Calculated properties

monoclinic BaPtP2 (P2/m) was studied in r2SCAN, where its average distance from the P site to its 3 nearest neighbors equals 2.354 angstrom. Within PBEsol, hexagonal V4SiSnC2 (P-6m2) is found to have a formation enthalpy of -0.5 eV/atom. Within PBEsol, trigonal Cd2Hg3Zn3S8 (P3m1) (remark: doubtful: the gap is so narrow that the bands may be inverted) is found to have a m_e* of 0.07 m_0. rhombohedral CdAlSbSe (R3m) was studied in PBEsol, where its elastic modulus C13 equals 32.09 GPa, its elastic modulus C33 equals 95.45 GPa, its elastic modulus C44 equals 19.09 GPa, its ν (Hill average) equals 0.312, its polycrystalline longitudinal sound velocity equals 4.060 km/s and its polycrystalline transverse sound velocity equals 2.123 km/s. monoclinic Zn2SnGe2O8 (C2/m) was studied in HSE06+BSE, where its refractive index at 589 nm including excitonic effects equals 2.001. Within r2SCAN, cubic KRbAgRhF6 (F-43m) is found to have a ρ of 4.631 g/cm^3, an average nearest-neighbour interatomic distance of 2.238 angstrom, a length of lattice vector a of 8.638 angstrom, an average bond length from Rb to its 12 closest atoms of 3.059 angstrom and an average bond length from K to its 12 closest atoms of 3.059 angstrom. trigonal Hf3SSe5 (P3m1) (at 2 GPa) was studied in TASK, where its calculated electronic band gap equals 1.2 eV. Within vdW-DF, orthorhombic ScAl2N3 (Imm2) (remark: doubtful: it includes the strain energy of another functional's geometry) is found to have a formation enthalpy of -1.7 eV/atom. Within r2SCAN, cubic MoSnO4 (P213) is found to have a lowest ω_opt(Γ) (< 0 if imaginary) of 52.45 cm-1, an orientationally averaged electronic relative permittivity ε_r,∞ of 4.339, a static refractive index n(0) averaged over directions of 2.083 and a Δn (n_e − n_o) of 0.000. Within r2SCAN, tetragonal Hf2RhCu3 (P4mm) is found to have a lowest ω_opt(Γ) (< 0 if imaginary) of 75.75 cm-1. rhombohedral Zr2AlC (R3m) was studied in r2SCAN, where its electronic DOS in a window of about ±0.2 eV centered on the Fermi energy equals 0.303 states/eV per atom and its average v_F equals 5.240 10⁵ m/s. Ta2Ti4C3N3 (P3m1) was studied in PBEsol, where its electronic DOS in a window of about ±0.4 eV centered on the Fermi energy equals 0.330 states/eV per atom, its G_H equals 163.7 GPa, its Young's modulus E in the Hill approximation equals 414.0 GPa, its elastic modulus C11 equals 570.3 GPa, its elastic modulus C12 equals 169.8 GPa and its elastic modulus C13 equals 139.6 GPa. Within HSE06, rhombohedral KZn4P3 (R-3m) is found to have a calculated electronic band gap of 1.2 eV. orthorhombic Li2TlCl3 (Immm) was studied in HSE06, where its lowest ω_opt(Γ) (< 0 if imaginary) equals 26.20 cm-1. Within BLYP, orthorhombic AgSbO2 (Pnma) (remark: doubtful: it includes the strain energy of another functional's geometry) is found to have a formation enthalpy of -0.9 eV/atom. Within PET-OMAD-S (machine-learned potential), tetragonal AgCuHgPbSe4 (I-4) (remark: without LO-TO splitting) is found to have a highest optical phonon frequency at Γ of 193 cm-1. Within PBEsol, tetragonal Ba4SbTe2Cl (I4/mmm) (remark: doubtful) is found to have a m_e* of 0.36 m_0. Within HSE06, monoclinic La4O2TeS3 (Cm) is found to have a calculated electronic band gap of 1.7 eV. monoclinic Li2In2STe3 (C2) was studied in DD-r²SCANH, where its calculated electronic band gap equals 2.7 eV. Within PBEsol+SOC, FePt3 (P4/mmm) is found to have a magnetic moment per atom of 0.0 Bohr magnetons per atom. When FePt3 (disordered fcc, Fm-3m) is measured, the saturation moment per atom is 1 μB (disordered by cold working, low temperature). Within r2SCAN, monoclinic CsKPdO2 (C2/m) is found to have a formation enthalpy of -1.1 eV/atom. AgCr2BiBr8 (I422) was studied in PBEsol (remark: not the ground state), where its magnetic moment per atom equals 0.7 Bohr magnetons per atom. rhombohedral Ba2Cd3Ge (R-3m) was studied in HSE06, where its bulk modulus equals 35 GPa. Within WC, Si5C (I-4m2) is found to have an electronic DOS in a window of about ±0.2 eV centered on the Fermi energy of 0.054 states/eV per atom.